Computed values

- glassy ZrO2-Al2O3-HfO2 (molar ratio 57.7:28.2:14.1): r²SCAN (remark: a learned potential made the glass) DC dielectric constant 17.4
- amorphous Ta59Sr18Zr18Si5 oxide: r²SCAN (remark: a learned potential made the glass) DC dielectric constant 17.4
- glassy N36Si64 (density 2.281 g/cm³): r2SCAN+rVV10 (remark: a learned potential made the glass) elastic modulus 132 GPa, CN_avg 3.54, mean nearest-neighbour bond distance 2.013 angstrom, formation energy relative to the pure elements -0.488 eV per atom, pressure -5.2 GPa
- amorphous Si64N18C10H8 at 2.535 g/cm³: r2SCAN with HSE06's shift (remark: a learned potential made the glass; this method failed a lab check: refractive index) index of refraction (n) for 633 nm light 3.407
- glassy HfO2-TiO2-Nb2O5 (molar ratio 69.1:27.8:3.1): r2SCAN with HSE06's shift (remark: a learned potential made the glass) calculated Tauc band gap 4.30 eV, index of refraction (n) for 633 nm light 2.171
- glassy Ge44S39Te17: r²SCAN (remark: a learned potential made the glass) DC dielectric constant 16.9
- glassy In2O3-Al2O3-MgO-ZnO (molar ratio 24.3:18.6:34.3:22.9): r²SCAN (remark: a learned potential made the glass) DC dielectric constant 12.7
- glassy Al2O3-SiO2-HfO2 (molar ratio 24.2:41:34.8): r²SCAN (remark: a learned potential made the glass) DC dielectric constant 8.20